HSE06 gives ordered Hg$_{0.25}$Cd$_{0.75}$Te$_{0.25}$Se$_{0.75}$ in R3m, No. 160 a theoretical smallest valence-to-conduction band gap at the same k-point of 0.939 eV and a directionally averaged hole effective mass (harmonic mean) of 0.227 m0.
HSE06 gives MgZnTe2 in Pmn21 (+3% uniaxial strain along [100]) a theoretical smallest valence-to-conduction band gap at the same k-point of 2.473 eV, an energy relative to the unstrained structure of 4.081 meV per atom and an axial stress under uniaxial loading (tensile positive) of 1.411 GPa.